First-principles data

Task: estimate the PBEsol result for a (101)-oriented Br4 Cu2 Zn1 surface (I-42m) (10.0 Å slab).
Answer: VBM depth below vacuum 5.59 eV

Q: What does PBEsol give for As1 Bi1 Li2 Mg2 (P-4m2)?
A: The arithmetic mean of the Voigt and Reuss shear moduli is 28.83 GPa, the E_Hill is 69.93 GPa, the elastic stiffness coefficient c11 is 81.09 GPa and the elastic stiffness coefficient c12 is 16.49 GPa.

Q: What does r2SCAN give for a neutral Ir antisite on the Te site in Ir1 Te2 Zr6 (P31m) (27-atom host supercell)?
A: The average nearest-neighbor outward relaxation at the defect site is -0.107 Å and the largest host-atom relaxation distance is 0.175 Å.

Q: What does rev-vdW-DF2 give for Pt at the Ru position in ordered RuCl2.5I0.5 (Amm2) (sublattice concentration 1/8)?
A: The density of states within about 0.4 eV of the Fermi energy is 0.633 states/eV per atom.

Q: What does r²SCAN+rVV10 give for a neutral Sn antisite on the Ge site (site 5 of 6) in ordered Sn0.25Ge0.75 (P3m1) (32-atom host supercell)?
A: The density of states within about 0.4 eV of the Fermi energy is 0.155 states/eV per atom.

Task: estimate the WC result for Sn substituting for In in Ni2Au2In (C2/c) (1 in 6) (remark: doubtful: it includes the strain energy of another functional's geometry).
Answer: substitution energy -0.10 eV

Task: estimate the r2SCAN result for a (10-10)-oriented Ag2 Mg3 Rh1 surface (P-3m1) (11.8 Å slab).
Answer: average nearest-neighbor distance 2.683 Å, film thickness (nucleus to nucleus) 10.58 Å and minimum distance between any two atoms 2.518 Å

Q: What does mBEEF give for a (001) slab of Mg1 Rh1 Zn1 (about 14 Å thick, orientation given in the ordered crystal's axes, with cadmium in place of the outermost magnesium)?
A: The workfunction is 4.29 eV.

Task: estimate the vdW-DF2 result for a (001)-oriented lanthanum tantalate surface (I41/a) (5.7 Å slab).
Answer: E_vac − E_CBM 3.06 eV

Task: estimate the SCAN+rVV10 result for a neutral In interstitial in As1 C2 Hf4 In1 (P-6m2) (32-atom cell, chemical potentials of the pure elements) (remark: doubtful: it includes the strain energy of another functional's geometry).
Answer: defect formation enthalpy ΔH_f 1.55 eV

Task: estimate the HISS+SOC result for the (11-20) surface of LaIrNi2 (R3m) (6.3 Å film) (remark: doubtful: it includes the strain energy of another functional's geometry).
Answer: surface energy σ 1.69 J m-2

Q: What does HSE06+D3(BJ) give for P at the Se position (next to 3 Mo) in Mo3 Se6 Te2 Ti1 (Imm2) (sublattice concentration 1/12)?
A: The substitution energy is 1.41 eV.

Q: What does HSE12 give for a (100)-oriented triuranium octoxide surface (Cmmm) (6.9 Å slab)?
A: The largest atomic spin magnetic moment is 0.844 Bohr magnetons.

Q: What does LDA give for a (100) slab of ordered Cs0.6Rb0.4I (slab thickness ca. 8 Å, Miller indices {211} referred to the underlying cubic lattice)?
A: The E_vac − E_CBM is 2.27 eV.

Q: What does LDA give for Ga3 K1 Na2 Te6 (C2/m)?
A: The computed VBM–CBM gap is 0.00 eV.

Task: estimate the r²SCAN+D3(BJ) result for a sheet of Te2SeO7 (Pmn21) (2 layers).
Answer: average nearest-neighbor distance 1.776 Å, distance between the outermost atomic planes 16.98 Å and average interlayer distance d 7.406 Å

Task: estimate the OFR2 result for Pb at the In position in Cl1 Hg1 In1 (I4/mmm) (sublattice concentration 1/10) (remark: doubtful: it includes the strain energy of another functional's geometry).
Answer: substitution energy 0.37 eV

Task: estimate the PBEsol result for the (001) surface of La2In (Pnma) (14.6 Å film).
Answer: workfunction 3.24 eV

Task: estimate the BEEF-vdW result for the (100) surface of InAl2P2As (I-4m2) (6.0 Å film) (remark: doubtful: it includes the strain energy of another functional's geometry).
Answer: surface energy σ 0.85 J m-2

Task: estimate the PBEsol result for Ge1 O24 Si5 Zn12 (P1).
Answer: conduction-band effective mass 0.35 m0

Q: What does r2SCAN give for a neutral Cd-on-Mg antisite in Mg2Cd3S5 (Imm2) (30-atom cell, from the pure elements)?
A: The defect formation enthalpy ΔH_f is 1.68 eV.

Task: estimate the MACE-MPA-0 (machine-learned potential) result for In3 Pd2 Pt1 Y3 (P-62m) (remark: without LO-TO splitting).
Answer: highest-frequency Γ mode without LO–TO splitting 158 cm^-1

Q: What does r²SCAN0 give for Ru substituting for Si in ilmenite-type ZnSiO3 (R-3) (1 in 8)?
A: The computed ε(lowest unoccupied) − ε(highest occupied) is 3.575 eV, the net spin magnetic moment per cell is 2 Bohr magnetons and the largest atomic spin magnetic moment is 1.374 Bohr magnetons.

Q: What does PBEsol give for Ag1 Cu1 Ga4 (P4/mmm)?
A: The density of states within about 0.2 eV of the Fermi energy is 0.297 states/eV per atom.

Q: What does r2SCAN give for a neutral Zn interstitial in Ba2 Ca1 Cu2 O6 Zn1 (P4/mmm) (48-atom cell, chemical potentials of the pure elements) (remark: doubtful: the cell, or its vacuum, may be too small for this result)?
A: The defect formation enthalpy ΔH_f is 0.40 eV.

Q: What does PET-OMAD-S (machine-learned potential) give for Bi1 P1 Sc2 (R3m)?
A: The compression modulus is 78 GPa.

Task: estimate the r2SCAN result for a (010) slab of Rh5 V1 (thickness ≈ 11 Å).
Answer: density of states within about 0.2 eV of the Fermi energy 0.952 states/eV per atom

Task: estimate the HSE06 result for Al1 As2 Ga4 N3 (P1).
Answer: computed VBM–CBM gap 1.65 eV

Task: estimate the HSE06 result for the (100) surface of Nb2Co2In (P4/mbm) (10.5 Å film) (remark: doubtful: it includes the strain energy of another functional's geometry).
Answer: surface energy σ 2.26 J m-2

Task: estimate the r2SCAN result for a (100)-oriented Ge2 N1 Sc2 Y2 surface (I4/mmm) (6.4 Å slab).
Answer: computed VBM–CBM gap 0.00 eV

Q: What does r2SCAN give for ordered NbCoSi0.5Ge0.5 (P-4m2)?
A: The conduction-band effective mass is 0.25 m0.

Task: estimate the PBEsol+D3(BJ) result for ordered AlAs0.25Sb0.75 (P3m1).
Answer: computed largest gap near E_F 0.359 eV and computed ε(lowest unoccupied) − ε(highest occupied) 0.359 eV